First-principles data

tetragonal intermetallic La₃GaIn₂ (space group No. 123) was studied in BEEF-vdW, where its volume equals 30 Å³/atom.
rhombohedral AlGa₂B₂P₅ (space group No. 160) was studied in LAK, where its volume equals 17 Å³/atom.
hexagonal Sc₂GeTe (space group No. 194) was studied in optPBE-vdW, where its volume equals 24 Å³/atom.
Within SevenNet-l3i5 (machine-learned potential), orthorhombic intermetallic SrMgAl₄ (space group No. 65) is found to have a volume of 22 Å³/atom.